[PBEsol] orthorhombic scandium telluride (Sc5Te2) (space group #63): net moment = 0.00 μB/atom
[r2SCANh] hexagonal magnesium silicide (Mg9Si5) (space group #176): net moment = 0.00 μB/atom
[r2SCAN+rVV10] orthorhombic potassium barium niobium sulfide (KBaNbS4) (space group #62): net moment = 0.00 μB/atom
[r2SCAN] VMo3B4 (space group Amm2): net moment = 0.00 μB/atom
[r2SCAN+D4] trigonal bismuth cadmium telluride (Bi4CdTe7) (space group #164): net moment = 0.00 μB/atom
[r2SCAN+rVV10] SiSe (space group Pmna): net moment = 0.00 μB/atom